{"compound": "CsVBr3", "space_group": "P63/mmc, #194", "system": "temperature: 300 K", "method": "r2SCAN+U+rVV10", "median group velocity of heat-carrying phonons along the direction of lowest thermal conductivity [km s⁻¹]": 1.1, "median relaxation time of heat-carrying phonons along the lowest-κ direction [ps]": 6.7}